Q: What does r2SCAN give for Ga4Pt17Mg3 (space group Pmmm)?
A: The atomic volume is 15.0 Å^3/atom.

Task: estimate the r2SCAN+rVV10 result for ordered Na0.75Li0.25BiO3 (space group P21/m).
Answer: atomic volume 13.6 Å^3/atom